GeSSe (P3m1, trigonal), isolated sheet, layer count 3 / PBEsol0 (remark: doubtful: the step to a band edge, which was taken from another method's bands, may not hold here) / computed Eg (direct): 1.545 eV
Hf2GeSiO8 (C2, monoclinic), Ta_{Hf} defect (site 2 of 2), substitution level 1/4 / DFT-PBE (remark: doubtful) / maximum site-projected spin moment: 0.426 Bohr magnetons
Ni6TlAlN2 (P4/mmm, tetragonal) / PET-OMat-S (machine-learned potential) / E_f: -0.10 eV per atom
CsRbKScH6 (F-43m, cubic) / MACE-MPA-0 (machine-learned potential) / B0: 18 GPa
PtPdSi2 (Pmc2_1, orthorhombic) / DFT-PBE / mean density of states in a window of roughly ±0.2 eV centred on EF: 0.247 states/eV per atom
GeSi5N8 (I-4, tetragonal), O_{N} defect (next to 1 Ge and 2 Si), substitution level 1/16 / DFT-PBE / unit-cell parameter a: 6.553 Å / c-axis lattice parameter: 6.657 Å / ⟨dNN⟩ (dopant site, 3-fold coordination): 1.890 Å / relative change in mean atomic volume: 1.598 %
Pb3SnTi2O9 (P1, triclinic) / DFT-r2SCAN / unit-cell parameter a: 5.613 Å / lattice parameter b: 5.748 Å / c-axis lattice parameter: 6.943 Å
CaMg2WO6 (P21/c) / SCAN (remark: doubtful: it includes the strain energy of another functional's geometry) / Ca3WO6–Mg3WO6 mixing energy (P21/c endmembers as reference): 55.01 meV atom⁻¹
rock-salt ZrC / DFT-r2SCAN / E_f: -1.07 eV per atom [observed: formation enthalpy = -48.5 kcal/mol (298 K)]
Sc2GaN3(010) surface (Immm, orthorhombic), 8.9 Å thick layer / DFT-PBEsol / electron affinity (EA): 3.23 eV
V2TaNbO8 (C222, orthorhombic) / DFT-r2SCAN (remark: doubtful: it includes the strain energy of another functional's geometry) / E_f: -2.79 eV per atom
Ag3AsO4 (P-43n, cubic), Si_{As} defect, substitution level 1/4 / DFT-PBE / unit-cell parameter a: 6.178 Å / ⟨dNN⟩ (dopant site, 4-fold coordination): 1.665 Å / relative change in mean atomic volume: -2.566 %